Computed values

## ordered Cd₀.₆Zn₀.₄S₀.₂Te₀.₈ [Cm]
GLLB-SC results
conduction-band effective mass: 0.10 mₑ

## C₈H₃₂N₄O₁₆P₄ [I4̄]
SevenNet-l3i5+D3(BJ) (machine-learned potential) results
remark: without LO-TO splitting
top zone-centre optical mode: 3198 cm^-1

## ordered Al₀.₂₅Ga₀.₇₅SnTe [Pm]
r²SCAN+rVV10+SOC results
D(E) averaged from about 0.4 eV below to about 0.4 eV above E_F: 0.096 states/eV per atom

## Nb₃VSe₈ [P6̄m2]
DFT (LDA) results
remark: doubtful
cell volume per atom: 20 A^3/atom

## FeAl₅Cd [Ama2]
PET-OMat-S (machine-learned potential) results
formation energy per atom: -0.1 eV atom⁻¹

## Cu₆TaVTe₈ [P4̄m2], +1% isotropic strain within the (110) plane
DFT-r2SCAN results
conduction-band effective mass: 1.26 mₑ

## SrAl₂SnO₆ [P4/mmm]
AM05 results
formation energy per atom: -2.4 eV atom⁻¹

## ordered WS₁.₇₅Te₀.₂₅ [P3m1]
rVV10 results
remark: doubtful: the gap is so narrow that the bands may be inverted
directionally averaged hole effective mass (harmonic mean): 1.017 mₑ